Crystal	Case	Functional	Remark	O K-edge absorption cross section at the 1st of 2 peaks [Mb]	O K-edge XAS peak cross-section (peak 2 of 2) [Mb]
InGaZnO₄ (amorphous)	O atom (neighbours Ga at 1.80 Å (which has 4 O), Zn at 1.99 Å (4 O), Zn at 2.04 Å (5 O)), quenched structure 1 without defects, reorganized into a lower-energy form, spectrum broadened by 1 eV, energy scale aligned using the measured ZnO peak	LAK with a full core hole on r²SCAN geometries	not checked against measurements; a learned potential made the glass	0.93	0.88